formula  functional  remark  ΔE_seg (reference: most stable solute site in bulk Al, negative = segregation favored) [eV]
boundary diffusion of Ti in fcc Al along the Σ11 (113)[1-10] symmetric tilt boundary  DFT-r2SCAN  this method missed its lab check  -0.09